Simulation summary

Formula  Symmetry  Case  Method  Remark  Result
MgSbSe2I  C2/m, no. 12  +1.6% uniaxial strain along [100]  DFT (PBEsol)  -  low-frequency dielectric constant 28
AlCd4Ir4B  C2/m, no. 12  -  r2SCAN meta-GGA  -  frequency of the lowest Γ-point optical mode (negative values denote imaginary frequencies) 75.51 cm-1
AlGaCaS4  P4/nbm, no. 125  -  HSE06 hybrid DFT  -  calculated bandgap 3.4 eV
Al7P2As5  R3m, no. 160  -  DFT (PBEsol)  -  conduction-band effective mass 0.31 m_e
ZnPd3  Pmmm, no. 47  -  r2SCAN meta-GGA  doubtful: the average over energy may be far from the value at the Fermi level itself, and can even change the other way  N(E) within ~0.2 eV of EF 0.867 states/eV per atom
InAl2P3  I-4m2  -  DFT (PBEsol)  -  frequency of the lowest Γ-point optical mode (negative values denote imaginary frequencies) 83.64 cm-1
BiHf3  Pm-3n, no. 223  -  WC  -  calculated bandgap 0.0 eV
AgBSSe  I212121  -  DFT (PBEsol)  -  hole effective mass mh* harmonically averaged over directions 0.883 m_e; VRH shear modulus G 24.22 GPa; Young's modulus (Voigt–Reuss–Hill average) 66.92 GPa; frequency of the highest optical mode at Γ in the computed cell 655.6 cm-1; ν (Hill average) 0.381; polycrystalline longitudinal sound velocity 4.746 km s⁻¹